Computed values

compound	space group	case	functional	remark	E_f [eV atom⁻¹]
AlB5N3Sb3	Amm2	-	r²SCAN+rVV10	-	0.24
MgTi₂B₆	No. 191	-	HSE06	doubtful: it includes the strain energy of another functional's geometry	-0.76
Co₃Pt₂Si₅	No. 123	-	GGA-PBEsol	-	-0.40
PbSiP₂	No. 122	-	GGA-PBEsol	-	-0.03
Cd4ZnSeTe4	Cm	-	PET-MAD-S 1.6 (machine-learned potential)	-	-0.62
chromium disulfide	No. 122	-	rev-vdW-DF2	-	-0.45
Ba₂HfFeO₆	No. 225	-	WC	doubtful: it includes the strain energy of another functional's geometry	-2.66
Au₆In₂Sn	No. 12	-	HSE06	-	-0.12
Sr₂ScAuS₆	No. 225	-	GGA-PBEsol	-	-1.02
NaCuFeTeSe	P3m1	-	GGA-PBEsol	-	-0.26
CaYLi₂Sn₂	No. 164	-	r²SCAN	-	-0.69
Pt₆GeSi₂	No. 65	-	AM05	doubtful: it includes the strain energy of another functional's geometry	-0.56
Al₂NO	No. 166	-	GGA-PBEsol	-	-1.25
CaAuCdGe₂	No. 119	-	RPA@r²SCAN	-	-0.31
CCl4	Fdd2	-	r²SCAN+D3(BJ)	-	-0.30
ordered Hf₀.₇₅Ti₀.₂₅P	No. 187	ordering with P-6m2 symmetry, 0% of pairs unlike	r²SCAN	-	-1.40
YSc₂GaN₄	No. 1	ordering with P1 symmetry, 54% of pairs unlike	r²SCAN	-	-1.56
Hf₃Zr₃FeBi₂	No. 189	-	SevenNet-l3i5 (machine-learned potential)	-	-0.32
CdSn2S3	Cmmm	-	LDA	doubtful: it includes the strain energy of another functional's geometry	-0.66
Si3CO8	C2	-	r²SCAN	-	-2.44
Al₄NAs₃	No. 25	-	HSE06	doubtful: it includes the strain energy of another functional's geometry	-0.64
TiNi3Al5	Imm2	-	OFR2	doubtful: it includes the strain energy of another functional's geometry	-0.41
ordered Cd₀.₇₅Zn₀.₂₅S₀.₇₅Se₀.₂₅	No. 38	-	HSE06	doubtful: it includes the strain energy of another functional's geometry	-0.75
CrSn₃	No. 139	-	HSE06	-	0.17